{"compound": "reaction Ru(EtCp)(dmpd)* → Ru(cyclo[C(CHCH3)CHCHCHCH])(dmpd)* + H* on Ru(0001) precovered with 0.6 dmpd per nm²", "system": "1.59 nm² cell, dmpd: 2,4-dimethylpentadienyl", "method": "optB88-vdW//rev-vdW-DF2", "remark": "the same calculation in rev-vdW-DF2 missed its lab check on clean surfaces' barriers; any barrier to entering the layer is left out", "ETS relative to the gas-phase reactant [eV]": -0.85}
{"compound": "the reaction Mo((CH3)3CN)2(N(CH3)2)2* → Mo(CH3C(CH2)(CH3)N)((CH3)3CN)(N(CH3)2)2* + H* on Mo(110) precovered with 9.1 NH per nm²", "system": "1.75 nm² cell", "method": "optB88-vdW//rev-vdW-DF2", "remark": "the same calculation in rev-vdW-DF2 missed its lab check on clean surfaces' barriers; the layer rearranges into a higher form than its reference, and a lower one may exist; getting through the layer probably has a higher barrier", "ETS relative to the gas-phase reactant [eV]": -0.57}